Zr₄C₂TeSe(11-20) slab (space group P-6m2), thickness t = 8.7 Å by hybrid DFT (HSE06) -> theoretical bandgap 0.0 eV
KTlS (space group P2₁/m) by hybrid DFT (HSE06) -> theoretical bandgap 2.2 eV